| Formula | Space group | Case | Functional | Substitution energy [eV] |
|---|---|---|---|---|
| Cr23C6 | Fm-3m | Fe substituting for Cr (12-fold site), 1 in 23 | MACE-MPA-0 (machine-learned potential) | 0.1 |
| Ta3Ru | P4/mmm | Fe substituting for Ru, 1 in 8 | DFT (PBEsol) | 0.9 |
| Cd$_{5}$HgSe$_{3}$Te$_{3}$ | P3m1 | I atom occupying a Se lattice site (site 1 of 3), 1 of 9 replaced | DFT (r2SCAN) | 0.9 |
| monazite-type lanthanum arsenate | - | Ge atom occupying an As lattice site, 1 of 4 replaced | MACE-MPA-0 (machine-learned potential) | 0.4 |